crystal & case & functional & remark & forward reaction barrier from the adsorbed state [eV] & apparent activation energy (TS relative to the separated reactants) [eV] \\
\hline
hydroxylated α-cristobalite SiO$_{2}$(101) with 4.9 single silanols per nm² & reaction O-Ru(EtCp)* + H2O + H2O → O-Ru(OH)* + EtCpH + H2O (co-reactant's ligand exchange; following O-H* + Ru(EtCp)(dmpd) → O-Ru(EtCp)* + Hdmpd; the grafted Ru is bonded to one O and one OH of the surface; dmpd = 2,4-dimethylpentadienyl), 1.63 nm² surface cell & RPBE//r²SCAN+rVV10 & r2SCAN+rVV10 missed its lab check on barriers; a lower path may exist; a spin crossing wasn't calculated & 1.26 & 0.43 \\